First-principles data

We ran ωB97M-V/SMD//B3LYP-D4 with no outer waters on aqueous [CuO(H2O)4]⁺ (square pyramidal, triplet) and found that its IAO-derived charge on the copper atom is 1.41 e, its mean IAO partial charge on the H₂O ligands is 0.08 e, its IAO partial charge on the oxo oxygen is -0.74 e, its highest IAO charge on any H atom is 0.442 e and its Cu atomic spin density is 0.72.
When aqueous [Cu(C5H5N)(H2O)2]⁺ (distorted T-shaped, singlet, ligand bound by 1 ring N; ligand, in any protonation state: pyridine) is calculated with ωB97M-V/SMD//B3LYP-D4 with no outer waters, the IAO-derived charge on the copper atom is 0.74 e, the intrinsic atomic orbital charge on the pyridine ligand is 0.13 e, the mean IAO partial charge on the H₂O ligands is 0.07 e and the highest IAO charge on any H atom is 0.441 e.
We ran ωB97M-V/SMD//B3LYP-D4 with no outer waters on the uncharged aqueous species [Cu(CHN₄)(H₂O)₂] (T-shaped, singlet, ligand bound by 1 ring N; ligand, in any protonation state: tetrazolate) (remark: a structure keeps a stray imaginary mode) and found that its IAO-derived charge on the copper atom is 0.71 e, its intrinsic atomic orbital charge on the tetrazolate ligand is -0.79 e, its mean IAO partial charge on the H₂O ligands is 0.04 e and its highest IAO charge on any H atom is 0.444 e.
When the uncharged aqueous species [CuI(H₂O)₃] (distorted tetrahedral, singlet) is calculated with ωB97M-V/SMD//B3LYP-D4 with no outer waters, the IAO-derived charge on the copper atom is 0.62 e, the Knizia IAO charge on the ligated I atom is -0.77 e, the mean IAO partial charge on the H₂O ligands is 0.05 e and the highest IAO charge on any H atom is 0.425 e.
When [Cu(C₄H₅NO₄)(H₂O)]- (solvent: water) (T-shaped, singlet, ligand bound by 1 amine N and 1 carboxyl O; ligand, in any protonation state: L-aspartate) is calculated with ωB97M-V/SMD//B3LYP-D4 with no outer waters, the IAO-derived charge on the copper atom is 0.70 e, the intrinsic atomic orbital charge on the L-aspartate ligand is -1.80 e, the net charge on the water ligand from IAO population analysis is 0.10 e and the highest IAO charge on any H atom is 0.440 e.
We ran ωB97M-V/SMD//B3LYP-D4 with no outer waters on aqueous-phase [Cu(C₃H₆NO₂)(H₂O)₄]+ (octahedral, doublet, ligand bound by 1 amine N and 1 carboxyl O; ligand, in any protonation state: L-alaninate) and found that its IAO-derived charge on the copper atom is 1.40 e, its intrinsic atomic orbital charge on the L-alaninate ligand is -0.66 e, its mean IAO partial charge on the H₂O ligands is 0.06 e, its highest IAO charge on any H atom is 0.438 e and its Cu atomic spin density is 0.74.
When aqueous-phase [CuI(H₂O)₄]+ (square pyramidal, doublet) is calculated with ωB97M-V/SMD//B3LYP-D4 with no outer waters, the IAO-derived charge on the copper atom is 1.32 e, the Knizia IAO charge on the ligated I atom is -0.65 e, the mean IAO partial charge on the H₂O ligands is 0.08 e, the highest IAO charge on any H atom is 0.444 e and the Cu atomic spin density is 0.69.
We ran ωB97M-V/SMD//B3LYP-D4 with no outer waters on [Cu(C₂O₄)(OH)(H₂O)₂]- (solvent: water) (square pyramidal, doublet, ligand bound by 2 carboxyl O; ligand, in any protonation state: oxalate) and found that its IAO-derived charge on the copper atom is 1.41 e, its intrinsic atomic orbital charge on the oxalate ligand is -1.73 e, its mean IAO partial charge on the H₂O ligands is 0.06 e, its net IAO charge on coordinated hydroxide is -0.79 e, its highest IAO charge on any H atom is 0.434 e and its Cu atomic spin density is 0.74.